Simulation summary

alumina (Al2O3), Ni hopping between interstitial positions, corundum, neutral charge state by RPA+ on r²SCAN's orbitals (remark: this method missed its lab check) → E_mig for diffusion in three dimensions 1.64 eV
yttrium fluoride (YF3) (Pnma, no. 62), Ni hopping between interstitial positions, orthorhombic, 2+ charge state, unpaired electrons: 2 by HSE06 → barrier to migration in the [0 1 0] direction 1.85 eV
boron nitride (BN), Cr hopping between interstitial positions, zinc-blende, neutral charge state by CCSD(T) embedded in RPA+ (remark: At the highest saddle the closed shell isn't the lowest electronic state; In earlier runs, with structures that HSE06 relaxed itself, its barrier was 4.14 eV, so r2SCAN's may not suit this or the later methods; It changes RPA+ by unusually much, and no larger region or basis confirmed that; this method missed its lab check) → E_mig for diffusion in three dimensions 4.56 eV
lanthanum oxide (La2O3), Na hopping between interstitial positions, hexagonal, 1+ charge state by r2SCAN (remark: this method missed its lab check) → migration energy barrier Em within the (0 0 1) plane 1.58 eV
SiGe, Co migration by the interstitial mechanism, ordered zinc-blende, charge +1, unpaired electrons: 2 by RPA+ on HSE06's orbitals → E_mig for diffusion in three dimensions 0.72 eV
AlAs, Si migration by the interstitial mechanism, zinc-blende, charge 0 by HSE06 (remark: At the highest saddle the closed shell isn't the lowest electronic state; If the spin changes on the way, to 2 unpaired electrons, the barrier in r2SCAN could be as low as 0.52 eV) → E_mig for diffusion in three dimensions 0.68 eV
zinc oxide (ZnO), vacancy-mediated Cd diffusion on the Zn sublattice, wurtzite, 2- charge state by HSE06 (remark: this method missed its lab check) → E_mig for diffusion in three dimensions 1.13 eV
gallium phosphide (GaP), Co hopping between interstitial positions, zinc-blende, 1+ charge state, unpaired electrons: 2 by RPA+ on HSE06's orbitals → E_mig for diffusion in three dimensions 0.67 eV
In2O3, C migration by the vacancy mechanism, bixbyite, on O's site, paired with a vacancy of O, charge 0 by CCSD(T) embedded in RPA+ (remark: r2SCAN's barrier changed by -0.36 eV from the smaller supercell to the larger, so it may not be converged in the cell's size; this method missed its lab check) → Em (at least along [1 1 1]) 2.03 eV
boron arsenide (BAs), Ta hopping between interstitial positions, zinc-blende, neutral charge state, unpaired electrons: 1 by RPA+ on HSE06's orbitals (remark: this method missed its lab check) → E_mig for diffusion in three dimensions 3.18 eV
silicon carbide (SiC) (P6_3mc, no. 186), Zn hopping between interstitial positions, 4H, 2+ charge state by r2SCAN → 2D migration barrier in the (0 0 1) plane 1.33 eV, upper bound for the barrier height of long-range 3-D migration 1.84 eV
InP (F-43m), Ca migration by the interstitial mechanism, zinc-blende, charge +2 by HSE06 → barrier to long-range migration in three dimensions 1.38 eV
AlB2-type tantalum diboride (P6/mmm, no. 191), B vacancy (V_{B}) diffusion, path: the easiest by r²SCAN on a learned potential's paths → diffusion energy barrier 1.43 eV
CaF2, B migration by the interstitial mechanism, fluorite-type, charge +3 by RPA+ on r²SCAN's orbitals (remark: 1 of the search's elastic bands or relaxations gave no result, which could hide a lower path; this method missed its lab check) → E_mig for diffusion in three dimensions 0.88 eV
vysotskite (PdS) (P42/m), Pd migration by the interstitial mechanism, charge: 2, path: the easiest by r²SCAN on a learned potential's paths → diffusion energy barrier 0.63 eV
zinc selenide (ZnSe), Ar hopping between interstitial positions, zinc-blende, neutral charge state by RPA+ on r²SCAN's orbitals (remark: this method missed its lab check) → E_mig for diffusion in three dimensions 0.59 eV